Pt2AuZn3 [P4/mmm] (at 3 GPa) was studied in HISS, where its density of states within about 0.2 eV of the Fermi level equals 0.188 states/eV per atom.

Within LAK, α′-Ag3In [Pm-3m] (+0.5% uniaxial strain along [111]) is found to have a density of states within about 0.2 eV of the Fermi level of 0.315 states/eV per atom and a mean Fermi velocity of 12.24 10⁵ m/s.